Simulation summary

| formula | space group | method | result |
|---|---|---|---|
| SrCo₂AsP | #107 | r²SCAN | plasma frequency 4.05 eV; rms Fermi velocity 4.68 ×10⁵ m/s; resistivity times mean free path 14.7 ×10⁻¹⁶ Ω m²; lowest plasma frequency 2.44 eV; highest plasma frequency 4.65 eV; resistivity times mean free path along best axis 11.4 ×10⁻¹⁶ Ω m² |
| PdAg₂Au | #139 | r²SCAN | mean interband ε2 from 800 to 2500 nm 11 |
| BiRhSe | #198 | r²SCAN | mean Bader basin volume (Bi) 23.4 Å³; mean Bader basin volume (Rh) 18.1 Å³; mean Bader basin volume (Se) 22.2 Å³ |
| TiVF₆ | #148 | r2SCAN+U | net moment 0.38 μB per atom |
| Y3RhGa5 | P-62m | r²SCAN | electrons per atom (filled shells, Y 4d) 2.0; band centre from the Fermi level (filled shells, Y 4d) -2.18 eV; electrons per atom (filled shells, Rh 4d) 8.3; band centre from the Fermi level (filled shells, Rh 4d) -2.37 eV; electrons per atom (filled shells, Ga 4s) 1.0; band centre from the Fermi level (filled shells, Ga 4s) -6.58 eV |
| Rb₂Pu₂ZrTe₆ | #12 | r2SCAN+rVV10 | largest spin moment within a sphere 4.95 μB |
| V4As3 | C2/m | r²SCAN | shear modulus 80.5 GPa; Young's modulus 193 GPa; Poisson ratio 0.20; density 6.54 g/cm³; hydrostatic bulk modulus 103 GPa; universal anisotropy index 0.51 |
| Sr₂ScNi₃As₄ | #115 | r²SCAN | energy of formation -0.87 eV per atom |
| orthorhombic MoGe₂ | - | r²SCAN | colour CIELAB (L*) 75; colour CIELAB (a*) -1; colour CIELAB (b*) -2; colour CIELAB (C*) 2 |
| Ba₈PdIn₂ | #12 | r²SCAN | volume 44.4 Å³ per atom |
| LaMg₂In₃ | #194 | r²SCAN | electrons per atom (filled shells, In 5p) 2.4; band centre from the Fermi level (filled shells, In 5p) -2.38 eV |
| AuSb₂Se | #47 | r²SCAN | interband ε2 (0.5 eV) 107; interband ε2 (0.75 eV) 51; interband ε2 (1 eV) 38; interband ε2 (1.25 eV) 37; interband ε2 (1.5 eV) 31; interband ε2 (2 eV) 28 |